First-principles data

formula & space group & case & theory & result \\
\hline
ordered Cd0.5Zn0.5S0.625Te0.375 & P3m1 & neutral V_S center (site 1 of 5), 48-atom cell, from the pure elements & r2SCAN & formation energy 3.2 eV \\
Fe2ZrSi2 & I4/mmm & (100) surface, 7.6 Å film & optB88-vdW & work function 4.5 eV \\
Co3Ni5 & Cmmm & - & r2SCAN & density of states within about 0.4 eV of the Fermi level 0.908 states/eV per atom; spin polarisation near the Fermi level -70.14 %; largest spin moment on one atom 2.013 μB \\
Hg2Zn3S4Se & Cm & (010) surface, 7.9 Å film & BEEF-vdW & ionization potential 6.1 eV \\